DFT results

Sc2NbVN4 (space group P-6m2) by r2SCAN+rVV10 -> enthalpy of formation -1.9 eV/atom
CsSbF6 (space group #148) by r2SCAN meta-GGA -> enthalpy of formation -2.8 eV/atom
ScPbNaS3 (space group #44) by r2SCAN meta-GGA -> enthalpy of formation -1.5 eV/atom
FeVGe (space group #216) by r2SCAN meta-GGA -> enthalpy of formation -0.1 eV/atom
BaLiBr3 (space group #63) by r2SCAN meta-GGA -> enthalpy of formation -2.2 eV/atom
C40 TaSi2 by r2SCAN meta-GGA -> enthalpy of formation -0.5 eV/atom [experiment: formation enthalpy -27.9 kcal/mol (298 K)]
InPdLu (space group #189) by r2SCAN meta-GGA -> enthalpy of formation -0.9 eV/atom
Cd3PI3 (space group #25) by r2SCAN+rVV10 -> enthalpy of formation -0.5 eV/atom